compound & space group & system & functional & remark & result & lab value \\
\hline
orthorhombic AcBr$_{2}$I & Cmcm & (100) surface plane, 9.6 Å slab & hybrid DFT (HSE06) & - & calculated E$_{gap}$ 3.9 eV & - \\
tetragonal germanium diselenide & P4$_{1}$2$_{1}$2 & - & vdW-DF-cx & - & hole effective mass (harmonic mean over directions) 0.691 mₑ & - \\
hexagonal barium chromium sulfide (BaCrS$_{3}$) & P6$_{3}$/mmc & Cr-site vanadium, 1 of 6 replaced & DFT (LDA) & - & density of electronic states g(E) within roughly 0.4 eV on either side of the Fermi level 0.546 states/eV per atom; spin polarisation near the Fermi level 50.67 %; net magnetic moment of the simulation cell (spin only) 9.357 Bohr magnetons; largest single-site spin moment (m$_{max}$) 1.926 Bohr magnetons & - \\
β-lead dioxide & P4$_{2}$/mnm & (001) surface plane, 3.4 Å slab & optPBE-vdW & - & calculated lowest direct bandgap 1.162 eV & - \\
orthorhombic calcium scandium oxide (Ca$_{2}$ScO$_{3}$) & Immm & (001) surface plane, 4.9 Å slab & HSE03 & doubtful: it includes the strain energy of another functional's geometry & surface energy per unit area 0.7 J/m² & - \\
orthorhombic V$_{3}$Mo$_{2}$Sn intermetallic & Cmmm & - & DFT (PBEsol) & - & volume 15 A^3/atom & - \\
rhombohedral ruthenium & R-3m & (0001) surface plane, 10.7 Å slab & hybrid DFT (HSE06) & - & density of electronic states g(E) within roughly 0.2 eV on either side of the Fermi level 0.809 states/eV per atom & - \\
Sr3Pd2Ge4 & - & (110) film, about 8 Å thick (on the ordered crystal's own axes), with Ni for the outermost Pd & DFT (r2SCAN) & - & E$_{vac}$ − E$_{F}$ 3.3 eV & - \\
tetragonal Sc$_{2}$Hf$_{2}$PdPt$_{11}$ intermetallic & I4/mmm & - & MACE-MPA-0 (machine-learned potential) & - & bulk modulus B 221 GPa & - \\
triclinic In$_{4}$P$_{3}$Sb & P1 & neutral v$_{In}$ defect (site 1 of 4), 32-atom supercell, referenced to the pure elements & DFT (PBEsol) & - & formation energy E$_{f}$ 2.0 eV & - \\
In5AlAs4Sb2 & P3m1 & neutral F interstitial, 36-atom cell, from the pure elements & DFT (r2SCAN) & - & formation energy E$_{f}$ -2.6 eV & - \\
hexagonal yttrium disilicide & P6/mmm & - & HISS & - & calculated E$_{gap}$ 0.0 eV & YSi2 (phase not stated): band gap = 0 eV (metallic, no gap) \\